{"formula": "bare GeO2(110) in the rutile structure", "case": "ordered monolayer of the amine C8H19N (R-NH2 → RNH2*, R = octyl), coverage 4.2 molecules nm⁻², 3 per surface cell", "xc": "r2SCAN+rVV10 on rev-vdW-DF2 geometries", "remark": "this kind of calculation missed its lab check; sensitive to the slab's thickness; such changes were mostly too negative; not every molecule is bonded to the surface", "change in work function after coating, taken as the vacuum-level step with band bending neglected [eV]": -2.89}
{"formula": "OsSi", "sg": "Pm-3m", "case": "free-standing 1.15 nm diameter [100] nanowire, 24 atoms per repeat, as Os12Si12", "xc": "PBEsol on rescaled r2SCAN geometries", "remark": "this method missed its lab check on elements' work functions; run without spin, though it may be magnetic", "work function [eV]": 4.87}